{"formula": "Pb4SnSe4Te(11-20)", "sg": "R3m", "case": "film thickness 4.3 Å", "xc": "DFT-PBEsol", "mean NN distance [Å]": 2.808, "slab thickness d between the centres of the outermost atoms [Å]": 2.338, "shortest interatomic contact [Å]": 2.714}
{"formula": "InAlSb2", "sg": "P-4m2", "case": "neutral missing In atom (V_In), 32-atom supercell, elemental reference states", "xc": "DFT-PBEsol", "formation energy [eV]": 2.43}
{"formula": "Sn4SiGe3O16", "sg": "Immm", "xc": "DFT-PBEsol", "formation enthalpy [eV per atom]": -1.80}
{"formula": "Ge7Si", "sg": "Pmm2", "case": "neutral missing Ge atom (V_Ge) (site 1 of 5), +3% equibiaxial strain in (100) ∥ cubic {110}, supercell size: 32 atoms, μ at the Si-rich limit", "xc": "DFT-PBE", "remark": "doubtful: it includes the strain energy of another functional's geometry", "formation energy [eV]": 2.52}
{"formula": "In3NAs2(100)", "sg": "Imm2", "case": "film thickness 8.1 Å", "xc": "DFT-PBEsol", "γ_surf [J m-2]": 0.56}
{"formula": "Co6MoSi6(10-11)", "sg": "P6/mmm", "case": "film thickness 11.0 Å", "xc": "DFT-r2SCAN", "DOS within ~0.2 eV of EF [states/eV per atom]": 0.661}
{"formula": "Ti2PtNiSi2", "sg": "Pmc2_1", "xc": "PET-OMat-S+D3(BJ) (machine-learned potential)", "bulk modulus [GPa]": 193}
{"formula": "Ta2ZnSe5", "case": "freestanding sheet", "xc": "DFT-PBE", "work function [eV]": 4.92}
{"formula": "NaHg(001)", "sg": "Cmcm", "case": "film thickness 5.3 Å", "xc": "DFT-PBE", "DOS within ~0.2 eV of EF [states/eV per atom]": 0.384}
{"formula": "Sn2Pt2S7Se", "sg": "Cm", "xc": "r2SCAN+D3(BJ)", "V/N [Å³ per atom]": 21.7}
{"formula": "GaTa4Se8", "sg": "F-43m", "case": "(001) surface, 5.2 Å film", "xc": "DFT-PBEsol", "DOS within ~0.2 eV of EF [states/eV per atom]": 0.659}
{"formula": "WZrSb2Cl2", "sg": "P-6m2", "xc": "rev-vdW-DF2", "lattice parameter a [Å]": 3.304, "unit-cell edge length c [Å]": 14.52}